DFT results

Q: What does transition-state theory on r2SCAN+rVV10 give for (cyclopentadienyl)tris(dimethylamido)hafnium adsorbed on a full inhibitor layer of 1,2,4-triazole (bound by triazole + OH* → C2H2N3* + H2O; 4.2 per nm²), less one molecule per cell, on amorphous HfO2 with 6.7 OH per nm² (1.19 nm² cell, gas at 10 Pa) (remark: not checked against measurements; one patch of a glass that a learned potential made; with estimated vibrations)?
A: The log10 of the equilibrium fractional coverage by the intact molecule, ignoring reactions (250 °C) is -6.5.

Task: estimate the transition-state theory on optB88-vdW//r2SCAN+rVV10 result for bis(cyclopentadienyl)dimethylhafnium adsorbed on a full inhibitor layer of 3-hexyne (bound by hexyne → C6H9* + ½ H2; 2.7 per nm²) on bare copper(111) (at a gas pressure of 10 Pa, in a 1.48 nm² simulation cell) (remark: not checked against measurements; with estimated vibrations).
Answer: log10 of the equilibrium fractional coverage by the intact molecule, ignoring reactions (250 °C) -7.6

Task: estimate the transition-state theory on r2SCAN+rVV10 result for (cyclopentadienyl)tris(dimethylamido)hafnium adsorbed on a full inhibitor layer of 1-octanethiol (bound by OctSH → C8H17S* + ½ H2; 6.1 per nm²), less one molecule per cell, on bare tungsten(110) (at a gas pressure of 10 Pa, in a 1.48 nm² simulation cell) (remark: not checked against measurements; with estimated vibrations).
Answer: log10 of the equilibrium fractional coverage by the intact molecule, ignoring reactions (250 °C) -10.4

Q: What does transition-state theory on r2SCAN+rVV10 give for tetrakis(dimethylamido)molybdenum adsorbed on a full inhibitor layer of bis(dimethylamino)dimethylsilane (bound by SiMe2(NMe2)2 + H* → SiC4H12N* + C2H7N; 2.1 per nm²) on amorphous SiO2 surface bearing 4.1 OH groups per nm² (at a gas pressure of 10 Pa, in a 1.45 nm² simulation cell) (remark: not checked against measurements; one patch of a glass that a learned potential made; the slab has a lower form; with estimated vibrations)?
A: The log10 of the equilibrium fractional coverage by the intact molecule, ignoring reactions (250 °C) is -9.3.

Q: What does transition-state theory on rev-vdW-DF2//r2SCAN+rVV10 give for H2 adsorbed on a full inhibitor layer of thiophene (bound by thiophene → C4H3S* + ½ H2; 3.9 per nm²) on clean (100) surface of TiN (at a gas pressure of 10 Pa, in a 1.78 nm² simulation cell) (remark: r2SCAN+rVV10 missed its lab check on layers' densities and losses)?
A: The log10 of the equilibrium fractional coverage by the intact molecule, ignoring reactions (250 °C) is -8.7.

Q: What does transition-state theory on rev-vdW-DF2//r2SCAN+rVV10 give for HfCl4 adsorbed on a full inhibitor layer of 1-hexene (bound by BuCHCH2 → C6H11* + ½ H2; 4.4 per nm²), less one molecule per cell, on bare ruthenium(0001) (at a gas pressure of 10 Pa, in a 1.57 nm² simulation cell) (remark: not checked against measurements; it binds more strongly between the inhibitors; rates may be too high at low temperature; with estimated vibrations)?
A: The log10 of the equilibrium fractional coverage by the intact molecule, ignoring reactions (250 °C) is -7.7.

Task: estimate the transition-state theory on optB88-vdW//r2SCAN+rVV10 result for MoO2Cl2 adsorbed on a full inhibitor layer of butanethiol (bound by BuSH + OH* → C4H9S* + H2O; 5.7 per nm²), less one molecule per cell, on wurtzite CoO(0001) with 5.7 bridging OH per nm² (a model of cobalt's native oxide) (1.40 nm² cell, gas at 10 Pa) (remark: not checked against measurements; it binds more strongly between the inhibitors; rates may be too high at low temperature; this method nearly closes the oxide's gap; with estimated vibrations).
Answer: log10 of the equilibrium fractional coverage by the intact molecule, ignoring reactions (400 °C) -8.3

Task: estimate the transition-state theory on rev-vdW-DF2//r2SCAN+rVV10 result for tricarbonyl(trimethylenemethane)ruthenium adsorbed on β-Si3N4(0001) with 6.0 Si-H and 6.0 NH per nm² (1.50 nm² cell, gas at 10 Pa) (remark: not checked against measurements).
Answer: log10 of the equilibrium fractional coverage by the intact molecule, ignoring reactions (250 °C) -9.4